DFT results

Compound, Space group, Case, Theory, Remark, Result, lab value
CrTi₇, Cmmm, -, r2SCAN, -, density 4.877 g/cm³; mean distance to the nearest neighbour 2.666 Å; lattice constant a 6.713 Å; lattice constant b 12.76 Å; lattice constant c 3.076 Å; mean distance from the Ti site to its first shell of neighbours 2.979 Å, -
Ga3AlP3Sb, Amm2, -, r2SCAN, -, density 4.179 g/cm³; mean distance to the nearest neighbour 2.402 Å; lattice constant a 3.980 Å; lattice constant b 7.979 Å; lattice constant c 11.28 Å; mean distance from the Sb site to its 4 nearest neighbours 2.558 Å, -
Cs2KNaOI2, Immm, -, r2SCAN, -, density 3.724 g/cm³; mean distance to the nearest neighbour 2.917 Å; lattice constant a 4.844 Å; lattice constant b 5.795 Å; lattice constant c 18.99 Å; mean distance from K to its 2 nearest neighbours 2.897 Å, -
CuRhTa₄, Cmmm, -, r2SCAN, -, density 14.96 g/cm³; mean distance to the nearest neighbour 2.747 Å; lattice constant a 4.581 Å; lattice constant b 9.291 Å; lattice constant c 4.644 Å; mean distance from the Ta site to its 14 nearest neighbours 2.965 Å, -
Si₃C, P6₃mc, -, r2SCAN, -, density 2.710 g/cm³; mean distance to the nearest neighbour 2.029 Å; lattice constant a 3.413 Å; lattice constant c 11.69 Å; mean distance from the Si site to its first shell of neighbours 2.135 Å, -
NbZr₃N₄, Pmm2, -, r2SCAN, -, density 7.515 g/cm³; mean distance to the nearest neighbour 2.255 Å; lattice constant a 3.130 Å; lattice constant b 5.498 Å; lattice constant c 5.427 Å; mean distance from the Nb site to its 6 nearest neighbours 2.242 Å, -
Re₂PbO₆, P3̄1m, -, r2SCAN, -, density 8.825 g/cm³; mean distance to the nearest neighbour 2.031 Å; lattice constant a 5.322 Å; lattice constant c 5.183 Å; mean distance from the Re site to its 6 nearest neighbours 1.964 Å, -
Pt₃Au, I4/mmm, -, r2SCAN, -, density 20.55 g/cm³; mean distance to the nearest neighbour 2.812 Å; lattice constant a 3.996 Å; lattice constant c 7.916 Å; mean distance from the Pt site to its 12 nearest neighbours 2.817 Å, -
ordered BaAl₀.₅Ga₁.₅Se₄, Pm, -, r2SCAN, -, density 4.616 g/cm³; mean distance to the nearest neighbour 2.545 Å; lattice constant a 6.276 Å; lattice constant b 11.47 Å; lattice constant c 6.512 Å; β of the conventional cell 118.8 °, -
La4Rh4PbSi3, I4mm, -, r2SCAN, -, density 7.719 g/cm³; mean distance to the nearest neighbour 2.696 Å; lattice constant a 6.027 Å; lattice constant c 14.91 Å; mean distance from the La site to its first shell of neighbours 3.235 Å, -
MgCs₂I₂Br₂, I4/mmm, -, r2SCAN, -, density 4.103 g/cm³; mean distance to the nearest neighbour 3.084 Å; lattice constant a 5.507 Å; lattice constant c 18.78 Å; mean distance from Br to its nearest neighbour 2.753 Å; mean distance from I to its nearest neighbour 2.919 Å, -
ZrTi2Co6Ge3, Immm, -, r2SCAN, -, density 8.235 g/cm³; mean distance to the nearest neighbour 2.501 Å; lattice constant a 4.154 Å; lattice constant b 5.899 Å; lattice constant c 12.48 Å; mean distance from Ti to its 8 nearest neighbours 2.522 Å, -
AlP (aluminum phosphide), I4mm, -, r2SCAN, -, density 2.742 g/cm³; mean distance to the nearest neighbour 2.373 Å; lattice constant a 3.428 Å; lattice constant c 5.973 Å; mean distance from the Al site to its 5 nearest neighbours 2.475 Å, "AlP (cubic, F-43m): density 2.4 g/cm³ (300 K)"
MoMg₂O₅, Cmcm, -, r2SCAN, -, density 3.938 g/cm³; mean distance to the nearest neighbour 1.925 Å; lattice constant a 3.826 Å; lattice constant b 9.990 Å; lattice constant c 9.909 Å; mean distance from the Mo site to its 6 nearest neighbours 1.919 Å, -
AlCuCoTa, F4̄3m, -, r2SCAN, -, density 10.37 g/cm³; mean distance to the nearest neighbour 2.580 Å; lattice constant a 5.959 Å; mean distance from the Co site to its 8 nearest neighbours 2.580 Å, -
K₂SeO₄ (potassium selenate), I4/mmm, -, HSE06, -, density 3.879 g/cm³; mean distance to the nearest neighbour 2.045 Å; lattice constant a 3.811 Å; lattice constant c 13.04 Å; mean distance from the Se site to its 6 nearest neighbours 1.835 Å, K2SeO4 (Pnma): density 3.1 g/cm³
Pb2GeSn, R-3m, -, r2SCAN, -, density 7.118 g/cm³; mean distance to the nearest neighbour 2.760 Å; lattice constant a 4.628 Å; lattice constant c 45.70 Å; mean distance from the Pb site to its 4 nearest neighbours 2.877 Å, -
Co₂VTiP₂, P4̄m2, -, r2SCAN, -, density 5.938 g/cm³; mean distance to the nearest neighbour 2.328 Å; lattice constant a 3.802 Å; lattice constant c 5.390 Å; mean distance from the P site to its 4 nearest neighbours 2.330 Å, -
In3Al2N3Sb2, R3m, -, r2SCAN, -, density 5.757 g/cm³; mean distance to the nearest neighbour 2.173 Å; lattice constant a 3.449 Å; mean distance from the N site to its 4 nearest neighbours 2.118 Å, -
Al₈CoSc₂, P4/mmm, -, r2SCAN, -, density 3.364 g/cm³; mean distance to the nearest neighbour 2.672 Å; lattice constant a 4.093 Å; lattice constant c 10.74 Å; mean distance from the Sc site to its 12 nearest neighbours 2.891 Å, -
SrPbFeNbO6, F-43m, -, HSE06, not the ground state; doubtful: two programs disagree under PBEsol, density 7.110 g/cm³; mean distance to the nearest neighbour 2.143 Å; lattice constant a 7.959 Å; mean distance from Sr to its 12 nearest neighbours 2.814 Å, -
AlCd₂LiS₄, I4̄2m, -, r2SCAN, -, density 3.562 g/cm³; mean distance to the nearest neighbour 2.358 Å; lattice constant a 5.745 Å; lattice constant c 10.93 Å; mean distance from the Li site to its 4 nearest neighbours 2.478 Å, -
MgBa₄Te₅, I4/mmm, -, HSE06, -, density 4.937 g/cm³; mean distance to the nearest neighbour 3.264 Å; lattice constant a 4.904 Å; lattice constant c 33.89 Å; mean distance from the Mg site to its 6 nearest neighbours 3.316 Å, -
ordered SrGe₂Sb₁.₅As₀.₅, Cm, -, PBEsol, -, density 5.694 g/cm³; mean distance to the nearest neighbour 2.791 Å; lattice constant a 17.55 Å; lattice constant b 4.190 Å; lattice constant c 7.255 Å; β of the conventional cell 97.94 °, -
Li4AgAu3Se4, C2/m, -, PBEsol, -, density 6.815 g/cm³; mean distance to the nearest neighbour 2.469 Å; lattice constant a 12.42 Å; lattice constant b 7.291 Å; lattice constant c 6.474 Å; β of the conventional cell 120.0 °, -
Zn₂Pb₃Te₅, C2/m, -, PBEsol, -, density 7.995 g/cm³; mean distance to the nearest neighbour 2.884 Å; lattice constant a 14.32 Å; lattice constant b 4.386 Å; lattice constant c 10.75 Å; β of the conventional cell 121.2 °, -
BaRu2O6, P-31m, -, r2SCAN, -, density 5.438 g/cm³; mean distance to the nearest neighbour 2.014 Å; lattice constant a 5.294 Å; lattice constant c 5.479 Å; mean distance from the Ba site to its 6 nearest neighbours 2.688 Å, -
Zn₂Sc₂Ba, Cmmm, -, r2SCAN, -, density 4.393 g/cm³; mean distance to the nearest neighbour 2.921 Å; lattice constant a 4.195 Å; lattice constant b 17.56 Å; lattice constant c 3.675 Å; mean distance from the Sc site to its 6 nearest neighbours 2.852 Å, -
PtMn, P4/mmm, +1.6% uniaxial strain along [001], r2SCAN, -, density 14.01 g/cm³; mean distance to the nearest neighbour 2.728 Å; shortest distance from Pt to its first shell of neighbours 2.728 Å; longest distance from Pt to its first shell of neighbours 2.823 Å; mean transverse strain -0.638 %, -
Ru2Ir3Ag, P4/mmm, -, r2SCAN, -, density 16.96 g/cm³; mean distance to the nearest neighbour 2.650 Å; lattice constant a 2.714 Å; lattice constant c 11.79 Å; mean distance from the Ir site to its 12 nearest neighbours 2.737 Å, -
Ag3SbTe3, R3c, -, HSE06, -, density 6.629 g/cm³; mean distance to the nearest neighbour 2.816 Å; lattice constant a 12.60 Å; lattice constant c 9.052 Å; mean distance from the Te site to its 4 nearest neighbours 2.836 Å, -
AlHg₂CuTe₄, Cm, -, r2SCAN, -, density 6.667 g/cm³; mean distance to the nearest neighbour 2.651 Å; lattice constant a 16.52 Å; lattice constant b 4.428 Å; lattice constant c 7.656 Å; β of the conventional cell 116.9 °, -